Calculated properties

- HgIn4P4S in R3m, (11-20) surface, 8.3 Å film: N12-SX E_vac − E_CBM 3.58 eV
- orthorhombic PdRb2F3Cl(1 1 0) surface in Amm2, 3.5 Å film: HISS E_vac − E_CBM 1.68 eV
- tetragonal CoNa3O2(1 0 0) surface in P42/mnm, 4.6 Å film: HISS E_vac − E_CBM 1.23 eV
- tetragonal GaInAs2(1 0 0) surface in P-4m2, 18.7 Å film: r2SCAN E_vac − E_CBM 4.22 eV
- tetragonal TiAg2MgS4(1 0 0) surface in I-4, 14.1 Å film: r2SCAN E_vac − E_CBM 4.81 eV
- LaCuO3 in Ama2, (010) surface, 12.7 Å film: PBEsol E_vac − E_CBM 4.12 eV
- ZnHgS2, (100) slab, about 10 Å thick (on the ordered crystal's own axes), with Se for the outermost S: r²SCAN-L E_vac − E_CBM 4.25 eV
- orthorhombic LaSeCl(1 0 0) surface in Pnma, 18.8 Å film: LDA E_vac − E_CBM 4.95 eV
- YInSe3 in R3c, (11-20) surface, 14.1 Å film: HSE06 E_vac − E_CBM 4.71 eV
- orthorhombic Sn5Mg3O8 in Cmm2, 2D slab, 2 layers: LDA (remark: doubtful) E_vac − E_CBM 3.36 eV
- hexagonal SnGe(10-10) surface in P63mc, 3.7 Å film, hydrogen-capped: HSE12s (remark: doubtful: this k-mesh is coarse for a metal) E_vac − E_CBM 3.36 eV
- monoclinic AuO(0 0 1) surface in C2/c, 5.1 Å film: mBEEF E_vac − E_CBM 6.17 eV
- Ga5PAs2Sb2 in Cm, (010) surface, 6.1 Å film: r2SCAN E_vac − E_CBM 4.72 eV
- orthorhombic SiTe in Cmc21, 2D slab, 2 layers: LDA E_vac − E_CBM 4.19 eV
- tetragonal InCuMg2S4(1 0 0) surface in I-42m, 5.6 Å film: HSE06 E_vac − E_CBM 3.44 eV
- Ag2PdCoF6 in P-1, (110) surface, 6.4 Å film: PBEsol E_vac − E_CBM 6.66 eV